At the DFT (r2SCAN) level, Pd7Cu2 (C2/m) shows a θD^el of 293.1 K. At the DFT (r2SCAN) level, the (100) surface of Hf2Ta3VC6 (C2/m) (film thickness 4.7 Å) shows a near-Fermi-level density of states (DOS, window half-width ≈ 0.2 eV) of 0.568 states/eV per atom.